First-principles data

HSE06 hybrid DFT run on YPt2Ge2 in Cmme finished: electronic density of states near the Fermi level (within about 0.4 eV) = 0.424 states/eV per atom